Computed values

[DFT-HSE06] α-quartz SiO2 [P3221], Al on Si's site next to S on O's site, charge 0, spin 1/2, about C1 symmetry, nucleus: O with 1 Si at 1.59 Å and 1 Al at 1.71 Å, 2.85 Å from the atom with the most spin: principal ¹⁷O hyperfine value (smallest in size) = -5.59 MHz, principal ¹⁷O hyperfine value (middle in size) = -5.64 MHz, principal ¹⁷O hyperfine value (largest in size) = -27.9 MHz, core-polarization part of the isotropic ¹⁷O hyperfine coupling = 5.84 MHz
[r²SCAN+rVV10] aniline adsorbed on fluorinated monoclinic ZrO2(001), with 7.5 bridging F per nm², coverage 0.93 per nm², intact (remark: not checked against measurements): adsorption energy (negative if bound) = -1.53 eV
[PBEsol ΔSCF on r²SCAN+rVV10 geometries] fluorinated (001) surface of monoclinic HfO2 with a bridging F coverage of 7.6 nm⁻², surface Hf atom (bonded to 4 O and 2 F, and to N of the adsorbate; 0.9 Å below the adsorbate-free surface's top heavy atom) beside intact adsorbed SiMe3(NMe2), θ = 0.95 nm⁻² (remark: its lab check passed, but had no case like this; one of several forms of this termination; the surface is metastable, as it has a lower form; its calibration, in a metal, may not carry over; less sure for a transition metal in a compound): core-level Hf 4f7/2 binding energy (from the vacuum level of the adsorbate-free surface, calibrated to one measured line) = 22.23 eV
[DD-PBE0 on HSE06 geometries] beta-gallium oxide, (Fe_Ga–Zn_Ga) defect complex, charge +2, spin 3, on the Ga site with 4 O at a mean 1.84 Å and the Ga site with 6 O at a mean 2.00 Å, about C1 symmetry, nucleus: O with 2 Ga at 1.82 to 1.96 Å and 1 Fe at 1.98 Å, 1.98 Å from the atom with the most spin (remark: the ground state is unsure): isotropic ¹⁷O hyperfine coupling a = -13.8 MHz, axial ¹⁷O hyperfine coupling b (A∥ = a + 2b) = -2.50 MHz, quadrupole coupling eQVzz/h of ¹⁷O = 4.91 MHz, net spin on the atom (in its Voronoi cell) = 0.163 electrons
[rev-vdW-DF2 on r²SCAN+rVV10 geometries] amorphous sp²-bonded BN, reaction B-N + H2S → B-SH + H-N of one molecule with one B-N bond, at one 1.48 Å bond picked for a low transition state and for a low product, with the attacked B bonded to 3 N, and the leaving N to 3 B at angles of 102° and 143° to the bond (remark: barely checked against measurements; the glass is a bond-switching model; probably about 0.2 eV too low, to judge by coupled cluster on molecules; the highest of 2 saddles): transition-state energy (relative to the free gas and the empty glass) = -0.10 eV, activation barrier (from the molecule's lowest state beside the bond) = 0.43 eV
[HSE06 ΔSCF on r²SCAN+rVV10 geometries] AlN(0001) with OH (θ = 3/4) and H2O (θ = 1/4) coadsorbed on separate top-layer Al atoms, Cl atom (no bond to the surface; accepting 3 H bonds from O) of reacted SiH2Cl2 (split into ClH2Si (on O) and Cl (with no bond to the surface)), θ = 1.00 nm⁻² (remark: not checked against measurements; the slab has an unscreened polarization field; the surface is metastable, as it has a lower form; other products may be lower): core-level Cl 2p3/2 binding-energy shift (relative to Cl bonded to Si in gaseous SiH2Cl2) = -4.16 eV
[TASK on r²SCAN geometries] Si-site-doped SiGe (F-43m) with 7.3×10²⁰ V atoms per cm³ (3.12% of that sublattice), neutral dopants arranged periodically in an ordered alloy, fixed undoped r2SCAN cell, without spin-orbit interaction (remark: not checked against measurements): share of the conduction band edge on V = 17 %, spin splitting of the conduction band edge (minority minus majority) = 0.045 eV
[r²SCAN+rVV10] H/Si(100)-(2×1) at 1 ML coverage (one H on each dimerized Si), band of the bend of SiH bonded to three Si (mixed with the symmetric Si-C stretch of CH3 bonded to Si; 2 modes per cell) at the reacting site after the step Si-H* + SiMe3Cl → Si-SiMe3* + HCl, 1.2 nm² surface cell (remark: the product may have lower forms): harmonic wavenumber (intensity-weighted mean) = 610 cm-1, harmonic wavenumber with D in place of H = 453 cm-1